{"formula": "LuNaO2", "sg": "Fd-3m", "xc": "r²SCAN", "magnetic moment per atom [μB per atom]": 0.00}
{"formula": "BiYO3", "sg": "P4/nmm", "xc": "r2SCAN+D4", "magnetic moment per atom [μB per atom]": 0.00}
{"formula": "V2TlNaK2O6F2", "sg": "P-3m1", "xc": "r²SCAN", "self-trapped hole (STH) binding energy [eV]": 1.07, "depth of the hole polaron level [eV]": 2.52}
{"formula": "alphaII-VO5P(001) slab", "xc": "r2SCAN+rVV10", "semi-local DFT ionization potential (IP) [eV]": 8.90, "electron affinity at the semilocal level [eV]": 6.56}
{"formula": "AlZrSi", "sg": "I41/amd", "xc": "r²SCAN", "magnetic moment per atom [μB per atom]": 0.00}
{"formula": "Si, doped with 10^20.42 cm⁻³ B, grown at 1200 °C", "xc": "HSE (25% exact exchange in Si, 33% in Ge)", "acceptor level measured from the valence-band edge [eV]": 0.0283}
{"formula": "Sr2La3H13", "sg": "C2", "xc": "r²SCAN", "magnetic moment per atom [μB per atom]": 0.00}
{"formula": "AlAcN2(100) slab", "sg": "P21/c", "xc": "r2SCAN+rVV10", "VBM depth below vacuum [eV]": 2.33}
{"formula": "10^18.45 cm⁻³ Ga-doped 4H-SiC from growth at 1400 °C and anion share 1", "xc": "VASP (PBEsol with hybrid band edges)", "log₁₀ of the free-hole density n_h in cm⁻³": 15.29, "log₁₀ of the concentration of compensating charges in cm⁻³": 14.94, "supersaturation (μ − μ_sat) [eV]": 0.399}
{"formula": "silicon containing 10^19.83 gallium atoms per cm³ and grown at 900 °C", "xc": "VASP (PBEsol)", "log₁₀ of the free-hole density n_h in cm⁻³": 19.83, "acceptor level measured from the valence-band edge [eV]": 0.0362, "log10 of the solubility limit in cm⁻³": 19.88, "supersaturation (μ − μ_sat) [eV]": -0.0148}
{"formula": "Mo2LiNa3O8", "sg": "C2/c", "xc": "r²SCAN", "ε_∞ (r2SCAN)": 2.84}
{"formula": "diamond (111) with mixed Cl/F/H termination (1/3 ML each) under +2% strain", "xc": "Our DFT code (LDA)", "grafting energy (ΔE_graft) [eV per site]": 0.722, "ionisation potential I_p [eV]": 6.28, "electron affinity [eV]": 2.29}